Computed values

ZrSi5N8 [No. 166] | DFT (PBE) | hole mass (harmonic mean over directions): 0.634 m_e
Ba3B2As4 [No. 19] | r2SCAN meta-GGA | hole mass (harmonic mean over directions): 1.690 m_e
Ge2N2O [Cmc21], -2% biaxial strain in the (010) plane | revPBE+D3(BJ) | hole mass (harmonic mean over directions): 1.599 m_e | energy relative to the unstrained cell: 7.054 meV/atom | mean in-plane stress, positive in tension: -4.399 GPa
kyanite (Al2SiO5) [P-1], at 3 GPa | PBEsol+D3 | hole mass (harmonic mean over directions): 2.401 m_e
YAl2InN4 [No. 10] | DFT (PBEsol) | hole mass (harmonic mean over directions): 0.576 m_e | shear modulus (Hill average): 123.8 GPa | Young's modulus (Hill average): 309.1 GPa | Poisson's ratio (Hill average): 0.248 | longitudinal speed of sound in a polycrystal: 7.840 km/s
SiGe3O8 [No. 71] | PBEsol+D3 | hole mass (harmonic mean over directions): 1.271 m_e
BaPbHf2O6 [P4/mmm] | vdW-DF-cx (remark: doubtful) | hole mass (harmonic mean over directions): 1.601 m_e
HfGeSi2O8 [No. 119] | DFT (PBE) | hole mass (harmonic mean over directions): 2.142 m_e
W2S3Se [No. 156] | GFN1-xTB (tight binding) | hole mass (harmonic mean over directions): 0.712 m_e
α-MgCl2 | PBE+D3(BJ) (remark: doubtful) | hole mass (harmonic mean over directions): 1.245 m_e
AlGaB2N4 [No. 38], +2% [001] uniaxial strain, lateral dimensions fixed | PW91 | hole mass (harmonic mean over directions): 0.631 m_e
beta-quartz SiO2, (0001) in-plane biaxial strain of +1.2% | DFT (PBE) (remark: doubtful: the differences between the cells may be largely numerical noise or rounding) | hole mass (harmonic mean over directions): 2.463 m_e
Ge2OF5 [No. 12] | LAK (remark: doubtful) | hole mass (harmonic mean over directions): 2.181 m_e
β-NaS [No. 194] | PBE+D3 (remark: doubtful) | hole mass (harmonic mean over directions): 0.956 m_e
K4ZnAsP [R3m], +1.5% uniaxial strain along [11-20] | DFT (PBEsol) (remark: doubtful) | hole mass (harmonic mean over directions): 2.190 m_e
LaScO3 [No. 167], under an applied pressure of 4 GPa | DFT-LDA | hole mass (harmonic mean over directions): 0.802 m_e
InGa2P2As [No. 156], under an applied pressure of 6 GPa | DFT (PBEsol) | hole mass (harmonic mean over directions): 0.174 m_e
La2Ti2O7 [No. 36], under uniaxial strain of -3.6% in the [010] direction | DFT (PBEsol) | hole mass (harmonic mean over directions): 2.009 m_e | energy relative to the unstrained cell: 10.14 meV/atom | uniaxial stress, positive in tension: -7.328 GPa
matlockite-type SrFBr [P4/nmm], -3% uniaxial strain along [110], other dimensions held | DFT (PBE) (remark: doubtful) | hole mass (harmonic mean over directions): 1.167 m_e
Sc5InN6 [Cmmm], +3% shear strain between [100] and [001] | DFT (PBE) (remark: doubtful: the gap is so narrow that the bands may be inverted) | hole mass (harmonic mean over directions): 0.356 m_e
Pb6Se5Te [No. 187] | DFT-LDA | hole mass (harmonic mean over directions): 0.268 m_e
ZrSiN2O [No. 9], keeping the GeSiN2O lattice | r2SCAN meta-GGA | hole mass (harmonic mean over directions): 1.119 m_e
AsTaBr8 [No. 10] | PBE+D3(BJ) (remark: doubtful) | hole mass (harmonic mean over directions): 0.964 m_e
K2TaSbO6 [No. 225] | r2SCAN meta-GGA (remark: doubtful) | hole mass (harmonic mean over directions): 1.350 m_e